{"compound": "tetragonal SrTiO3", "space_group": "I4/mcm", "system": "Na on Sr's site next to Na on Sr's site, charge -1, spin 1/2, about C1 symmetry, nucleus: O with 2 Ti at 1.89 to 2.08 Å and 2 Sr at 2.63 to 2.73 Å, 2.65 Å from the atom with the most spin, mean of 2 alike", "method": "HSE06", "remark": "this charge is never the stable one; some of the distortion may be the host's own", "net p spin on the atom (in its PAW sphere) [electrons]": 0.076}
{"compound": "F-doped Σ3 (112)[1-10] symmetric tilt grain boundary of fcc Ir", "system": "sitting substitutionally on Ir positions, solute excess counted as 5.52 solute atoms per nm²", "method": "PBEsol + Landauer transport", "remark": "the same calculation in r2SCAN missed its lab check on pure metals' clean boundaries; may not be converged", "specific resistance added to the clean boundary's [fΩ m²]": 0.203, "specific resistance [fΩ m²]": 0.766, "mean electron reflection probability [%]": 60.7, "Landauer conductance per area [×10¹⁵ S/m²]": 0.7924}
{"compound": "homogeneous gas-phase protolytic reaction between SiH(CH₃)(OH)₂ and H₂O producing SiH(OH)₃ and CH₄", "method": "ωB97M-V//ωB97X-D3(BJ)", "Eckart tunneling factor at the highest transition state (100 °C)": 4, "Eckart tunneling factor at the highest transition state (200 °C)": 2.2, "Eckart tunneling factor at the highest transition state (300 °C)": 1.7, "Eckart tunneling factor at the highest transition state (400 °C)": 1.4}
{"compound": "hexagonal lanthanum(III) oxide", "system": "defect pair of nitrogen on the oxygen site and aluminum on the lanthanum site, charge +2, at a 4-fold site of O, C1 symmetry, local vibrational mode: the 4th highest of 5", "method": "r2SCAN", "share of the mode's kinetic energy (on the defect's Al)": 0.30, "share of the mode's kinetic energy (on an O 1.78 Å from the defect's Al, the higher in share of 2 such)": 0.24, "share of the mode's kinetic energy (on an O 1.78 Å from the defect's Al, the lower in share of 2 such)": 0.22, "share of the mode's kinetic energy (on an O 1.79 Å from the defect's Al)": 0.15, "angle of the motion from the c axis (for the defect's Al) [degrees]": 60}